Calculated properties

1. H-covered Si(001)-(2×1) with unrebonded SB step edges, apart from the reacting sites, reaction SiH3* + H* → SiH2* + H2(g) (elimination from an adsorbed fragment; the group's H leaves with the other site's H) at two neighbouring atoms of a step's edge (Si-SiH3 and Si-H), slab model with a 4.73 nm² lateral cell: transition-state theory on HSE06-D3(BJ)//r²SCAN+rVV10 (remark: not checked against measurements) log10(k/s⁻¹) at 400 °C -6.6, log10(k/s⁻¹) at 600 °C -2.1, log10(k/s⁻¹) at 800 °C 0.8, log10(k/s⁻¹) at 1000 °C 2.7
2. amorphous SiO2 with 4.1 OH per nm², reaction O-H* + (O)2MoCl3* → (O)3MoCl2* + HCl (later ligand exchange; following O-H* + MoCl5 → O-MoCl4* + HCl and then O-H* + O-MoCl4* → (O)2MoCl3* + HCl; the grafted Mo is bonded to two O of the surface), 1.45 nm² cell: transition-state theory on HSE06-D3(BJ)//r²SCAN+rVV10 (remark: r2SCAN+rVV10 missed its lab check on barriers; one patch of a glass that a learned potential made; the products lie above the transition state) log10(k/s⁻¹) at 100 °C -0.4, log10(k/s⁻¹) at 200 °C 2.1, log10(k/s⁻¹) at 300 °C 3.7, log10(k/s⁻¹) at 400 °C 4.9
3. otherwise adsorbate-free Si(001)-(2×1) capped by one monolayer of Ge, reaction Ge2H5* → GeH2* + GeH3* (decomposition of an adsorbed fragment; the group's GeH3 moves to a surface Ge atom that is three or more bonds from its site, and its Ge atom bonds to a surface Ge atom that is bonded to its site) at the two atoms of one dimer (Ge-Ge2H5 and Ge-H), slab model with a 2.36 nm² lateral cell: transition-state theory on HSE06-D3(BJ)//r²SCAN+rVV10 (remark: r2SCAN+rVV10 missed its lab check on barriers; a lower path may exist; other bonds change too) log10(k/s⁻¹) at 400 °C -3.3, log10(k/s⁻¹) at 600 °C 0.7, log10(k/s⁻¹) at 800 °C 3.2, log10(k/s⁻¹) at 1000 °C 5.0